{"formula": "a-InGaZnO₄ (6.9 OH/nm²)", "case": "N atom (in C4H12HfN2; bonded to 2 C and Hf, and to Ga of the surface) of the adsorbed product of the step O-H* + O-Hf(NMe2)3* → (O)2Hf(NMe2)2* + HNMe2 (earlier: Hf(NMe2)4 binds at O-H and loses NMe2 as HNMe2), 0.86 nm⁻² coverage", "xc": "PBEsol ΔSCF on r2SCAN+rVV10 geometries", "remark": "its lab check passed, but had no case like this; one small patch, and a learned potential made the glass; the surface is metastable, as it has a lower form; the product may have lower forms", "binding energy Eb of the nitrogen 1s level with respect to the vacuum level of the surface without adsorbates (calibrated to one measured line) [eV]": 403.27}
{"formula": "Al,Y-codoped polar orthorhombic (Pca2_1) HfO₂ with Al on 3.12% and Y on 3.12% of the cation sites and compensating vacancies on 1.56% of the O sites", "case": "no applied stress, one quasirandom Hf₃₀AlYO₆₃ supercell, single-domain homogeneous reversal, Pbcm-mediated, O crossing from one side of the cation planes to the other", "xc": "r2SCAN+rVV10", "remark": "this method missed its lab check; real films switch at far lower fields", "intrinsic Ec from the steepest slope of the path (forward) [MV/cm]": 15.6, "intrinsic coercive field from the maximum slope of the switching path, backward [MV/cm]": 15.3}
{"formula": "dissociation of adsorbed HCOOH to adsorbed HCOO and H on Mo(321) with 1.8 preadsorbed acetylacetonate ligands per nm²", "case": "1.67 nm² cell, acac: acetylacetonate", "xc": "harmonic transition-state theory on RPBE//rev-vdW-DF2", "remark": "the layer has a lower arrangement that the search missed", "log10 k_fwd (s⁻¹) at 200 °C": 5.9, "log10 k_fwd (s⁻¹) at 300 °C": 7.1, "log10 k_fwd (s⁻¹) at 400 °C": 7.9, "log10 of the site-normalized backward rate constant in s⁻¹ at unit coverages, 300 °C": -0.2}
{"formula": "otherwise clean Ge(001)-2×1", "case": "reaction CH2* → CH* + H* (decomposition of an adsorbed fragment; the group's H moves to a surface Ge atom that is two bonds from its site) bridging the two atoms of one dimer (Ge and Ge), 2.56 nm² cell", "xc": "HSE06-D3(BJ)//r2SCAN+rVV10", "remark": "r2SCAN+rVV10 missed its lab check on barriers; other bonds change too; the surface rearranged as it relaxed", "activation energy relative to the initial point of the path [eV]": 2.74, "reverse activation energy [eV]": 1.07}
{"formula": "H atom in an interstitial position near the boundary between nitrided SiO₂ and 4H-SiC polar faces", "case": "0.2 Å into the amorphous SiO2 from interface 2, the C face, (000-1), of 4H-SiC against nitrided SiO2, bonded to 1 N at charge +1, bonded to 1 C at charge -1, Fermi level at the VBM of 4H-SiC, against H2 molecules", "xc": "HISS", "remark": "one site in one model; includes a wider rearrangement of the stack; its rebonding leaves an atom further out short of a bond; not checked against measurements", "formation energy of the defect with charge q = 0 [eV]": -0.03, "formation energy of the defect with charge q = -1 [eV]": 1.89}
{"formula": "cubic trimolybdenum silicide (Mo₃Si)", "sg": "Pm3̄n, No. 223", "case": "vacancy-mediated Ag diffusion, Mo-site species + V_Mo pair, chemical-potential range cut off by elemental precipitation or spontaneous vacancies, stability against other compounds not imposed", "xc": "RPBE on r2SCAN geometries", "remark": "the same calculation in r2SCAN missed its lab check; an upper bound; diffusion in real samples may be far faster", "diffusion activation energy at the equilibrium vacancy concentration under Mo-rich conditions [eV]": 3.73, "diffusion activation energy at the equilibrium vacancy concentration under Si-rich conditions [eV]": 3.32}
{"formula": "reaction Ni(CH3CH(CH3)NCHCHNC(CH3)CH3)(iPr-dad)* → Ni(iPr-dad)* + CH3CH(CH3)NCHCHNC(CH3)CH3* on Ni(111)", "case": "iPr-dad: 1,4-diisopropyl-1,4-diazabutadiene", "xc": "rev-vdW-DF2", "remark": "this method missed its lab check; close to its periodic image, so may depend on the cell's size; the saddle has no imaginary mode on a rigid slab", "ETS − EIS, with the adsorbed reactant as initial state [eV]": 1.17}
{"formula": "elementary step MoF₅(ads) + SiI₃(ads) → MoF₄(ads) + SiFI₃(ads) on Si-terminated hexagonal MoSi₂(101̄1)", "xc": "harmonic transition-state theory on optB88-vdW//rev-vdW-DF2", "remark": "the same calculation in rev-vdW-DF2 missed its lab check on barriers; the surface itself rearranges; an adsorbate has partly split; the path's real top is probably higher; only an estimate, as no saddle converged", "log10 of the forward rate constant in site⁻¹ s⁻¹ at 200 °C and unit coverages": -2.9, "log10 of the forward rate constant in site⁻¹ s⁻¹ at 300 °C and unit coverages": 0.1, "log10 of the forward rate constant in site⁻¹ s⁻¹ at 400 °C and unit coverages": 2.2}
{"formula": "Si₄O₅N₂ glass", "case": "reaction Si-N + H2 → Si-H + H-N of one molecule with one Si-N bond, one representative 1.73 Å bond, attacked Si coordinated by 2 O and 2 N, leaving N by 3 Si at 131° and 131° to that bond", "xc": "PBE0-D3(BJ) on r2SCAN+rVV10 geometries", "remark": "a learned potential made the glass", "calculated electronic gap of the cell at k = 0 before the gas molecule enters [eV]": 6.07, "calculated cell bandgap at the Γ point with the molecule adjacent, prior to reaction [eV]": 6.14}
{"formula": "TiN", "sg": "Fm-3m", "case": "Y on Ti's site, rich limits set by the pure elements or spontaneous vacancies, ignoring other compounds", "xc": "r2SCAN meta-GGA", "remark": "not checked against measurements", "dissolution energy of Y from bulk Y (Ti-rich) [eV]": 0.68, "dissolution energy of Y from bulk Y (N-rich) [eV]": -1.54}
{"formula": "TS for cleavage of the Zr-O bond of the ZrO₂ cluster model Zr(OH)F₂-OZr(OH)₃ by acid hydrolysis with aqueous H₃O⁺", "case": "3 further explicit waters, etchant at 1 mol/L, hydrolysis; at this point: Zr-O breaks", "xc": "B3LYP-D4/C-PCM", "internuclear distance of the scissile Zr–O bond to the leaving group [angstrom]": 3.137, "imaginary frequency magnitude [cm-1]": 91}
{"formula": "the second transition state in the aqueous cleavage of the Si-O bond of Si(OH)F2-OSiH3 (a cluster model of SiO2) by OH⁻", "case": "4 further explicit waters, etchant at 1 mol/L, associative path; at this point: 2 H transfers", "xc": "B3LYP-D4/C-PCM", "internuclear distance of the scissile Si–O bond to the leaving group [angstrom]": 1.661, "imaginary frequency magnitude [cm-1]": 921}
{"formula": "ZnTe", "sg": "F-43m", "case": "S on Te's site at the perfect screw dislocation, Burgers vector 1/2⟨110⟩, line along ⟨110⟩, lowest core structure found, one defect per 17.3 Å of line", "xc": "HSE06 on r2SCAN geometries", "remark": "the same calculation in r2SCAN missed its lab check in Si", "segregation energy to the dislocation with EF at VBM + 0.13 eV, sign chosen so that positive means attraction [eV]": 0.47, "segregation energy to the dislocation with EF at VBM + 1.84 eV, sign chosen so that positive means attraction [eV]": 0.25}
{"formula": "clean GaAs(110)", "case": "reaction AsH2C(CH3)3(g) → AsHC(CH3)3* + H* (dissociative adsorption; AsHC(CH3)3 goes to the Ga atom and H to the As atom) at two top atoms that face each other across a trough (bare Ga and bare As), 1.35 nm² cell", "xc": "HSE06-D3(BJ)//r2SCAN+rVV10", "remark": "r2SCAN+rVV10 missed its lab check on barriers", "forward reaction barrier from the adsorbed state [eV]": 0.62, "ΔE‡ measured from the infinitely separated reactants [eV]": -0.64, "reverse activation energy [eV]": 0.10}
{"formula": "gas-phase protolysis SiH(N(CH3)2)3 + HCl → SiHCl(N(CH3)2)2 + HN(CH3)2", "xc": "PBE0-D3(BJ)//ωB97X-D3(BJ)", "remark": "the same calculation in ωB97M-V missed its lab check on activation energies", "enthalpy of the singlet transition state relative to the separated reactants at 298 K [kJ mol⁻¹]": -2.1}
{"formula": "alpha-quartz germanium(IV) oxide", "sg": "P3₁21, No. 152", "case": "Al–Al complex (Al_Ge–Al_Ge), charge -1, spin 1/2, about C1 symmetry, nucleus: O with 2 Al at 1.83 to 1.84 Å, with the most spin", "xc": "r2SCAN on HSE06 geometries", "remark": "in a test radical the isotropic part was over 25% off the all-electron value", "¹⁷O isotropic hyperfine coupling constant [MHz]": -94.6, "axial component of the ¹⁷O hyperfine tensor, (A∥ − A_iso)/2 [MHz]": -122}